LDA + Landauer transport predicts that Ni at the Σ5 (310)[001] symmetric tilt grain boundary in fcc Rh (Rh-site substitution, solute areal density 1.09 nm⁻²) (remark: the same calculation in r2SCAN missed its lab check on pure metals' clean boundaries; what a magnetic solute adds depends strongly on the functional; the functionals differ on the solute's moment; may not be converged; its magnetic state is unsure) has a specific resistance of one spin channel alone (spin up) of 1.07 fΩ m² and a specific resistance of one spin channel alone (spin down) of 1.07 fΩ m².